First-principles data

We ran r²SCAN+rVV10 on adsorbed HCHO on unpassivated Si(100) with a p(2×2) buckled-dimer reconstruction (intact molecule, surface coverage 0.85 nm^-2) and found that its E_def,surf is 0.35 eV, its adsorbate strain energy (distortion/interaction analysis) is 2.58 eV, its ΔE_int of the deformed adsorbate and slab is -5.61 eV, its nonlocal vdW term of the adsorption energy is -0.13 eV, its ZPE change on adsorption is 0.11 eV and its largest harmonic wavenumber of the adsorbed species is 3085 cm^-1.
We ran r²SCAN+rVV10 on 1,3-dimethylimidazol-2-ylidene adsorbed on amorphous SiO2 with 4.1 OH per nm² (intact molecule, surface coverage 0.69 nm^-2) (remark: one small patch, and a learned potential made the glass; the surface is metastable, as it has a lower form; at best metastable, as a reacted form is lower in r2SCAN+rVV10) and found that its E_def,surf is 2.34 eV, its adsorbate strain energy (distortion/interaction analysis) is 0.12 eV, its ΔE_int of the deformed adsorbate and slab is -3.71 eV and its nonlocal vdW term of the adsorption energy is -0.35 eV.
When AlMeCl2 adsorbed on bare NiSi(010), in the setting Pnma, whose b is the shortest axis (coverage 0.89 per nm², intact) is calculated with r²SCAN+rVV10 (remark: the thin slab distorts; the surface is metastable, as it has a lower form; at best metastable, as a reacted form is lower in r2SCAN+rVV10), the E_def,surf is 0.20 eV, the adsorbate strain energy (distortion/interaction analysis) is 1.60 eV, the ΔE_int of the deformed adsorbate and slab is -3.92 eV and the nonlocal vdW term of the adsorption energy is -0.43 eV.
When MoCl5 adsorbed on β-Si3N4(0001) with 6.0 F and 6.0 NH per nm² (coverage 0.67 per nm², intact) is calculated with r²SCAN+rVV10, the E_def,surf is 0.03 eV, the adsorbate strain energy (distortion/interaction analysis) is 0.14 eV, the ΔE_int of the deformed adsorbate and slab is -0.82 eV, the nonlocal vdW term of the adsorption energy is -0.45 eV, the ZPE change on adsorption is 0.02 eV and the largest harmonic wavenumber of the adsorbed species is 457 cm^-1.
When SiF4/AlN(0001) with NH2 and NH3 on the top-layer Al atoms in a 3:1 ratio (intact molecule, surface coverage 1.00 nm^-2) is calculated with r²SCAN+rVV10 (remark: the slab has an unscreened polarization field), the E_def,surf is 0.02 eV, the adsorbate strain energy (distortion/interaction analysis) is 0.02 eV, the ΔE_int of the deformed adsorbate and slab is -0.39 eV, the nonlocal vdW term of the adsorption energy is -0.18 eV, the ZPE change on adsorption is 0.01 eV and the largest harmonic wavenumber of the adsorbed species is 1019 cm^-1.
When AlMe2Cl adsorbed on fluorinated monoclinic HfO2(001), with 7.6 bridging F per nm² (coverage 0.95 per nm², intact) is calculated with r²SCAN+rVV10 (remark: one of several forms of this termination; the surface is metastable, as it has a lower form), the E_def,surf is 0.54 eV, the adsorbate strain energy (distortion/interaction analysis) is 0.66 eV, the ΔE_int of the deformed adsorbate and slab is -3.34 eV and the nonlocal vdW term of the adsorption energy is -0.40 eV.
We ran r²SCAN+rVV10 on BuSH adsorbed on a free monolayer of MoS2 (intact molecule, surface coverage 0.72 nm^-2) and found that its E_def,surf is 0.00 eV, its adsorbate strain energy (distortion/interaction analysis) is 0.01 eV, its ΔE_int of the deformed adsorbate and slab is -0.49 eV and its nonlocal vdW term of the adsorption energy is -0.35 eV.
When atomic O adsorbed on fluorinated wurtzite ZnO(10-10), with 11.9 F per nm² (0.75/nm² coverage) is calculated with r²SCAN+rVV10 (remark: the surface is metastable, as it has a lower form; a bond of the surface opens), the E_def,surf is 1.71 eV, the ΔE_int of the deformed adsorbate and slab is -3.81 eV, the nonlocal vdW term of the adsorption energy is -0.11 eV, the ZPE change on adsorption is 0.08 eV and the largest harmonic wavenumber of the adsorbed species is 852 cm^-1.